gaseous YB6C6H36N3, the monomer of Y2(C2H12B2N)6 (C2H12B2N has SMILES [BH3-][N+]([BH3-])(C)C), from the crystal with space group Pna21, 4 formula units per primitive cell | rev-vdW-DF2 | magnitude of the molecular dipole: 7.78 D
SiO₂, recoiling Si atom, α-quartz structure, bonded to 4 O, 180-atom cell at 0 K, kicked about 3° off the line of one of its bonds, towards that neighbour, 3° from pointing at a bonded neighbour, 109° from the c axis, on a line that passes 0.1 Å from the O atom 1.6 Å ahead | r2SCAN molecular dynamics (remark: this method missed its lab check in oxides; from the kinematics of one head-on collision with a free atom) | minimum incident H ion energy to transfer the threshold displacement energy (any surviving defect): 212 eV | minimum incident He ion energy to transfer the threshold displacement energy (any surviving defect): 65.0 eV | minimum incident B ion energy to transfer the threshold displacement energy (any surviving defect): 35.4 eV | minimum incident F ion energy to transfer the threshold displacement energy (any surviving defect): 29.5 eV | minimum incident Ar ion energy to transfer the threshold displacement energy (any surviving defect): 29.3 eV | minimum incident As ion energy to transfer the threshold displacement energy (any surviving defect): 35.8 eV
reaction AlH2(Cp)* → AlH(Cp)* + H* on Al-terminated Al3Ta(110) | rev-vdW-DF2 (remark: this method puts whole depositions too far uphill) | reaction energy for separately adsorbed reactants and products: 0.76 eV
CH₃CH₂OH/Rh(111) adsorption system | detailed balance with unit sticking on optB88-vdW//rev-vdW-DF2 (remark: the same calculation in rev-vdW-DF2 missed its lab check on binding energies) | log10 of the rate constant for desorption in s⁻¹ at 200 °C: 8.3 | log10 of the rate constant for desorption in s⁻¹ at 300 °C: 9.6 | log10 of the rate constant for desorption in s⁻¹ at 400 °C: 10.5
an isolated pair of neutral N and Ta atoms, lowest electronic state found, spin-unrestricted | scalar-relativistic r2SCAN | N_α − N_β at R = 0.5 Å: 2 | N_α − N_β at R = 0.6 Å: 2 | N_α − N_β at R = 0.8 Å: 4 | N_α − N_β at R = 1 Å: 2 | N_α − N_β at R = 1.1 Å: 2 | N_α − N_β at R = 1.2 Å: 2
reactant complex of the gas-phase reaction Ru(cyclo[CHCHCHCHN])(EtCp) + Si(OH)4 → Ru(cyclo[CHCHCHCHN])(OSi(OH)3) + EtCpH, singlet; second reactant: a molecular model of a silanol, in a model with no Si-H; surface modeled: silica; EtCpH: 1-ethylcyclopentadiene | ωB97X-D3(BJ) | molar entropy at 298 K and 1 bar referenced to the isolated reactants: -180.9 J/(mol K) | q_Hirshfeld (first reactant fragment): 0.17 e
amorphous In-Zn-O with In:Zn = 1:3, O atom (bonded to 1 In and 3 Zn; 3.70 Å from the defect) at an O vacancy holding two H (charge +2; as one H on metal and a hydroxyl; the missing O was bonded to 3 In and 1 Zn; nearest metals Zn at 2.1 Å, In at 2.1 Å, In at 2.2 Å, In at 2.7 Å and Zn at 2.8 Å) | LAK on r2SCAN geometries (remark: such values missed their lab check; a learned potential made the glass) | ¹⁷O quadrupolar coupling constant C_Q: 1.53 MHz
hydroxylated α-Al₂O₃(0001) termination with 15.3 μ-OH/nm², surface O atom (bonded to 2 Al, and to Zr of the adsorbate; accepting an H bond from O; level with the adsorbate-free surface's top heavy atom) beside the adsorbed product of the step O-H* + ZrCl4 → O-ZrCl3* + HCl, coverage 0.73 per nm² | PBEsol ΔSCF on r2SCAN+rVV10 geometries (remark: its lab check passed, but had no case like this; the product may have lower forms) | binding energy E_b of the oxygen 1s level with respect to the vacuum level of the surface without adsorbates (calibrated to one measured line): 534.25 eV | O 1s core-level shift with respect to the substrate line: -0.09 eV
two-atom system of uncharged Cu and Ba in free space, lowest electronic state found, relative to the separate atoms | scalar-relativistic CCSD(T) (remark: not checked against measurements) | interatomic potential at 0.45 Å: 3202.8 eV | interatomic potential at 0.5 Å: 2291.5 eV | interatomic potential at 0.6 Å: 1266.4 eV | interatomic potential at 0.7 Å: 744.0 eV | interatomic potential at 0.8 Å: 444.2 eV | interatomic potential at 0.9 Å: 265.5 eV
atomic O adsorbed on hydroxylated wurtzite ZnO(10-10), with 3.0 terminal OH, 3.0 bridging OH and 3.0 H2O per nm², coverage 0.75 per nm², reacted: O2H (with OH from the surface, on Zn) | ωB97M-V//r2SCAN+rVV10 (remark: not checked against measurements; other products may be lower) | E_ads for reactive adsorption from the gas phase (negative if exothermic): -1.77 eV
bilayer of MoSSe (S-Mo-Se from the bottom) on MoSSe (Se-Mo-S from the bottom) midway between AbA BcB and AbA CaC stacking, sites lettered from the bottom, anions in capitals, in an applied vertical field D/ε0, positive upward, atoms held fixed | LDA (remark: not checked against measurements) | relative energy with respect to AbA BcB stacking at a field of 2 V/nm: 20.26 meV per unit cell
an NbOI2-type monolayer of NbOCl2, in a form with the cell's two metals shifted opposite ways, on the polar form's lattice | LDA (remark: not checked against measurements) | energy referenced to the polar configuration: 2.64 meV per 8-atom cell
amorphous Si3N4 with 4.3 NH2 and 4.3 NH per nm², reaction [C5H7O2]* + Ru(cymene)(chd) → [C5H7O2]Ru(cymene)* + chd (Ru(cymene)(chd) = (1,3-cyclohexadiene)(p-cymene)ruthenium) at a full inhibitor layer of acetylacetone (enol) (bound by Hacac + NH2* → C5H7O2* + NH3; 3.4 per nm²), less one molecule per cell,, 1.16 nm² cell, gas at 10 Pa | transition-state theory on HSE06-D3(BJ)//r2SCAN+rVV10 (remark: not checked against measurements; a spectator ligand has slipped on or left its metal; crowded by its periodic images; from a constrained structure, not a true saddle; its edge-sharing tetrahedra may be unusually reactive; one patch of a glass that a learned potential made; the products lie above the transition state; the slab has a lower form; with estimated vibrations) | log10 of the site-normalised net rate (s⁻¹) at 150 °C, parallel reactions not considered: -26.9 | log10 of the site-normalised net rate (s⁻¹) at 250 °C, parallel reactions not considered: -21.9 | log10 of the site-normalised net rate (s⁻¹) at 350 °C, parallel reactions not considered: -18.5
zinc-blende ZnSe (F-43m), Ge on Se's site | r2SCAN with HSE06 band edges + a polaron self-interaction correction (remark: may be too deep; the host's gap may be too narrow) | (-2/-1) charge transition level above the VBM: 2.06 eV | (-2/-1) charge transition level below the CBM: 0.36 eV
Os vacancy on the Si-terminated (111) surface of CsCl-type OsSi, ideal cut, lowest-energy termination | PBEsol (remark: the same calculation in r2SCAN missed its lab check on pure metals' adatoms; a lower path may exist; this ideal face wouldn't be stable in equilibrium) | diffusion barrier E_m: 3.28 eV | sum of formation and migration energies for diffusion, stoichiometric composition at 300 °C: 4.05 eV
gas-phase reaction AlCpCl2 → AlCpCl + Cl | a collision-limit estimate on CCSD(T)//PBE0-D3(BJ) (remark: not checked against measurements) | common logarithm of an upper bound on the high-pressure-limit rate constant in s⁻¹ at 200 °C: -34.7 | common logarithm of an upper bound on the high-pressure-limit rate constant in s⁻¹ at 300 °C: -25.7 | common logarithm of an upper bound on the high-pressure-limit rate constant in s⁻¹ at 400 °C: -19.4
CoSi (P2₁3), free-standing 0.51 nm thick (111) film, 8 atomic layers, unlike faces with the top one Co-terminated and cut 0.71 Å above the next Si layer | r2SCAN (remark: a lower magnetic state may have been missed; magnetic here, unlike the bulk, perhaps spuriously; functionals differ widely on its moments) | highest atom-resolved magnetic moment: 1.13 μB | minimum atomic magnetic moment m_min (negative when opposite to the largest moment): -0.59 μB | net total of the atom-resolved magnetic moments (16-atom cell): 6.24 μB
Mg and Ta co-doped wurtzite AlN (16.7% and 8.33% of cation sites, respectively), (0001) film at 0% biaxial strain, one quasi-random Al36Mg8Ta4N48 cell, single domain | r2SCAN (remark: not checked against measurements) | piezoelectric modulus e33: 1.75 C/m² | piezoelectric modulus e31: -0.55 C/m² | piezoelectric modulus e15: -0.26 C/m² | effective thin-film piezoelectric coefficient e31,f: -1.22 C/m²
Ru(0001)-(2×2) with 0.25 ML of O in hcp sites, surface Ru atom (bonded to 9 Ru, and to Cl of the adsorbate; 1.2 Å below the adsorbate-free surface's top heavy atom; one of 2 alike) beside intact adsorbed InCl3, coverage 0.99 per nm² | r2SCAN ΔSCF on r2SCAN+rVV10 geometries (remark: its lab check passed, but had no case like this; partly dissociated, with a bond stretched by over 18%; at best metastable, as a reacted form is lower) | binding energy E_b of the ruthenium 3d5/2 level with respect to the Fermi energy after calibration to one experimental line: 279.69 eV | Ru 3d5/2 core-level shift with respect to the substrate line: -0.30 eV | Ru 3d5/2 XPS shift due to initial-state effects, measured from the substrate's own peak: -0.25 eV | relaxation contribution to the Ru 3d5/2 chemical shift with respect to the substrate peak: -0.05 eV
H_i in amorphous InGaZnO₄ with a low mass density of 4.75 g/cm³, 168-atom sample no. 3, Fermi level at the conduction band minimum, against ½H2 | HISS (remark: a learned potential made the glass; not checked against measurements) | E_f at the most stable site (q = +1): -0.92 eV | formation energy E_f at the most favorable site for charge -1, with the -1 state restricted to the hydride: -0.25 eV
ZrO₂ (Pca2₁), Mo_Zr | r2SCAN with HSE06 band edges (remark: such peaks were too low in GaN) | peak emission energy E_em for electron capture at charge +1 (if radiative): 1.89 eV
Sr and Zr co-doped wurtzite GaN (8.33% and 8.33% of cation sites, respectively), stress-free, one quasi-random Ga40Sr4Zr4N48 cell, uniform polarization reversal through the layered hexagonal structure | r2SCAN+rVV10 (remark: not checked against measurements) | activation barrier for ferroelectric switching: 383.1 meV per formula unit | ΔE between final and initial polarization states, E_final − E_initial, with dopants kept on their original sites: 20.7 meV per formula unit | half of the polarisation reversal 2P_s along the c-axis: 122.9 μC/cm2
aqueous Ge–Si oxidation reaction between H₂O₂ and the Ge(GeH₃)(SiH₃)(OH)–SiH₃ molecular cluster model of SiGe, 3 further explicit waters, etchant at 1 mol/L, multistep oxidation | LC-ωPBE-D3(BJ)/SMD//B3LYP-D4 (remark: this method missed its lab check; the change with temperature is unreliable; ωB97M-V's barriers for Ge and SiGe are far above those from measured etch rates) | log10 k (Eyring, per bond, k in s⁻¹, 80 °C, 1 M etchant): -5.6
gaseous SiHF2I, name: difluoroiodosilane | ωB97X-D3(BJ) | ZPE: 0.435 eV | lowest harmonic frequency: 182 1/cm | highest harmonic frequency ω_max: 2342 1/cm
SnO₂ (tetragonal, P42/mnm) with 4.17% P occupancy of the Sn site (1.1×10²¹ cm⁻³), periodic array of neutral dopants, at the undoped r2SCAN lattice, no spin-orbit coupling | r2SCAN (remark: not checked against measurements) | Fermi energy referenced to the CBM (RBA, dopant-free host, same electron density): 1.293 eV | g(E_F) of the undoped host in the rigid-band model at equal electron concentration: 1.8e+21 per eV per cm³
EuGe2-type CaSi₂ (P3̄m1), r2SCAN structure | LAK + Boltzmann transport with a constant mean free path (remark: not checked against measurements) | transverse orbital magnetoresistance Δρ/ρ at Bλ = 100 T nm (averaged over three axes): 0.77 % | transverse orbital magnetoresistance Δρ/ρ at Bλ = 1000 T nm (averaged over three axes): 44 % | orbital LMR at B × MFP = 100 T nm (mean of three axes): 0.21 % | orbital LMR at B × MFP = 1000 T nm (mean of three axes): 8.2 %
first transition state in the aqueous cleavage of the Zn-O bond of Zn(OH)(H2O)2-OIn(OH)2(H2O) (a cluster model of an oxide of In, Ga, Zn or Sn, such as IGZO or ITO) by F⁻, 3 further explicit waters, etchant at 1 mol/L, a path on which the metal first binds the new group; at this point: Zn-F forms | ωB97M-V/SMD//B3LYP-D4 | WBI of the Zn–O bond to the leaving group: 0.16 | IAO atomic charge at the Zn centre: 1.55 e | IAO charge q(O) of the leaving atom: -1.02 e | forming-bond Zn–F Wiberg index: 0.05
aqueous-phase reaction between HF and SiHF₂(SiH₃) forming SiHF₃ and SiH₄, undissociated molecules at 1 mol/L in pure water, no explicit solvent | DLPNO-CCSD(T)/CBS//B3LYP-D4 plus ωB97M-V/SMD solvation (remark: checked against only a few measurements; the continuum hydrates HF too weakly) | reaction Gibbs energy Δ_rG at 25 °C: -155.5 kJ mol⁻¹
Se_Mo defect in a free-standing 2H-MoSe₂ monolayer | r2SCAN+rVV10 with spin–orbit coupling (remark: an unsure charge correction; such values missed their lab check) | (-2/-1) charge transition level above the VBM: 2.09 eV | (-2/-1) charge transition level below the CBM: -0.62 eV | (-1/-2) charge transition level relative to the vacuum level: -3.39 eV
amorphous oxide with a metal composition of In:Ga:Zn = 1:1:4, O atom (bonded to 4 Zn; to 1 In and 3 Zn without the defect; 2.30 Å from the defect) at interstitial H (charge -1; as a hydroxyl; nearest metals Zn at 2.5 Å, Zn at 2.6 Å, In at 2.7 Å, In at 2.8 Å and Zn at 2.9 Å) | r2SCAN (remark: not checked against measurements; a learned potential made the glass; it may ionize in a larger cell; metals trap two of the electrons, and in HSE06 such forms are almost never as stable as charge +1; without the cell's charged background, about 0.2 eV higher per unit of positive charge; with the core hole its sign may differ) | O 1s XPS binding energy shift (initial-state approximation) referenced to the mean of all O sites in the defect-free film: -0.58 eV | initial-state O 1s core-level binding energy shift relative to the same atom in the defect-free structure: -0.69 eV
zinc-blende GaAs (F-43m), N on As's site next to a vacancy of Ga, charge -1, spin 1, about Cs symmetry, nucleus: Ga with 4 As at 2.46 to 2.49 Å, 4.5 Å from the atom with the most spin, mean of 2 alike | HSE06 (remark: the isotropic part lacks core polarization) | Fermi contact term for ⁶⁹Ga: 15.4 MHz | Ga-69 dipolar hyperfine constant A_dip (A∥ = A_iso + 2A_dip): 5.18 MHz
Mg+Ta co-substituted ZrO₂ with the tetragonal P42/nmc structure (cation-site fractions: 3.12% Mg, 6.25% Ta), stress-free, one quasi-random Zr29Ta2MgO64 cell | PBEsol (remark: not checked against measurements) | calculated E_gap (counting any defect levels): 3.91 eV